First-principles data

| Compound | Space group | Functional | Result |
|---|---|---|---|
| Sc3B5C | P-62m | r²SCAN | magnetic moment per atom 0.0 μB per atom |
| HfSnO4 | Pmmm | r²SCAN | ΔE_f -2.8 eV/atom |